formula	functional	interfacial work of separation [J/m²]	shortest nearest-neighbour distance across the interface [Å]	interface dipole [eV]
SrF2 (110)/InGaP2 (100) [zincblende (110)] interface, lattice match 3	r2SCAN+rVV10	0.424	1.87	-1.79
TiO2 (112) (I4_1/amd)/WO3 (001) interface	r2SCAN+rVV10	1.14	1.98	0.428
Pnma BaBr2(100) on Fm-3m SrSe(100)	r2SCAN+rVV10	0.444	3.02	0.536
MgCl2 (0001)/AgAlTe2 (101) interface	r2SCAN+rVV10	0.130	3.63	-0.0122